Calculations on AuBaGe(112̄0) surface (space group P6̄m2, no. 187) (film thickness 11.1 Å) with PET-OMat-S (machine-learned potential) yield a surface energy of 0.6 J/m2.

With HSE, we obtain for the (11-20) surface of Li2CaAg2P2 (space group R-3m) (10.6 Å film) (remark: doubtful: it includes the strain energy of another functional's geometry) a surface energy of 0.9 J/m2.

With MACE-MPA-0 (machine-learned potential), we obtain for the (100) surface of Ca2SnO4 (space group Pbam) (8.6 Å film) a surface energy of 1.6 J/m2.

Calculations on AsO₆SbSr(112̄0) surface (space group P312, no. 149) (film thickness 10.2 Å) with MACE-MPA-0 (machine-learned potential) yield a surface energy of 1.0 J/m2.

Calculations on the (100) surface of Sr2Ca2Mg (space group I4/mmm) (8.3 Å film) with PET-OMAD-S (machine-learned potential) yield a surface energy of 0.5 J/m2.

Calculations on Zn₃Zr₂(100) surface (space group P4/mbm, no. 127) (film thickness 6.5 Å) with r²SCAN yield a surface energy of 1.8 J/m2.

Calculations on AgGe₂Sr₂(001) surface (space group C2/m, no. 12) (film thickness 9.8 Å) with HSE (remark: doubtful: it includes the strain energy of another functional's geometry) yield a surface energy of 1.0 J/m2.

With HSE, we obtain for the (100) surface of LaRuCoB2 (space group I-4m2) (9.4 Å film) (remark: doubtful: it includes the strain energy of another functional's geometry) a surface energy of 2.3 J/m2.